Q: What does r2SCAN meta-GGA give for hexagonal close-packed Ru(10-10) with randomly deposited, annealed C at an areal density of 7.6 atoms/nm² (mean of 2 samples, cut with its top layer 0.78 Å above the next, 92 Å² surface cell)?
A: The average interfacial Ru-C bond length (added atoms to substrate) is 2.00 Å.